{"compound": "Ag2Cu2TeO6", "space_group": "C2/m", "method": "GGA-PBEsol", "mean distance from the Ag site to its 6 nearest neighbours [Å]": 2.759}
{"compound": "KIF2", "space_group": "R-3m", "method": "PBE0", "calculated band gap [eV]": 4.8}
{"compound": "Sr2Zr2As3Cl3", "space_group": "Amm2", "method": "GGA-PBE", "lattice constant a [Å]": 6.261, "lattice constant b [Å]": 6.539, "lattice constant c [Å]": 13.27, "density [g/cm³]": 4.211, "mean distance to the nearest neighbour [Å]": 2.763}
{"compound": "spinel Y2CdS4", "system": "under biaxial strain of +0.5% in the (001) plane", "method": "GGA-PBEsol", "remark": "doubtful", "mean electronic relative permittivity": 6.445, "long-wavelength refractive index (mean over directions)": 2.539}
{"compound": "EuSnNSb", "space_group": "P3m1", "method": "PW91", "net magnetic moment [μB per atom]": 1.8}
{"compound": "Sn2S3Se", "space_group": "P2/m", "method": "PBE+D3(BJ)", "lattice constant a [Å]": 6.413, "lattice constant b [Å]": 3.708, "lattice constant c [Å]": 11.72, "density [g/cm³]": 4.917, "mean distance to the nearest neighbour [Å]": 2.606, "β of the conventional cell [°]": 90.04}
{"compound": "α-quartz germanium dioxide", "space_group": "P3221", "system": "under biaxial strain of +2.4% in the (0001) plane", "method": "GGA-PBE", "strain normal to the (0001) plane [%]": -1.212}
{"compound": "Ni2Cu3", "space_group": "C2/m", "system": "-4.5% biaxial strain in the (001) plane", "method": "GGA-PBEsol", "remark": "doubtful: the average over energy may be far from the value at the Fermi level itself, and can even change the other way", "density of states within about 0.2 eV of the Fermi level [states/eV per atom]": 0.746}
{"compound": "GeSi11", "space_group": "C222", "method": "GFN1-xTB (tight binding)", "volume [Å³ per atom]": 17}
{"compound": "MnFeGe2", "space_group": "P21", "system": "uniaxially strained by +0.8% along [100]", "method": "GGA-PBE", "volume [Å³ per atom]": 13}
{"compound": "TiMoS4", "space_group": "P2/m", "system": "under biaxial strain of +1% in the (001) plane", "method": "DFT-LDA", "volume [Å³ per atom]": 18}
{"compound": "Pb5C3Ge2", "space_group": "R3m", "method": "GGA-PBE", "volume [Å³ per atom]": 24}